DFT results

CaTi2O4(001) on BaSb2O6(11-20) by r2SCAN+rVV10 -> shortest distance across 1.70 Å, interface dipole -1.75 eV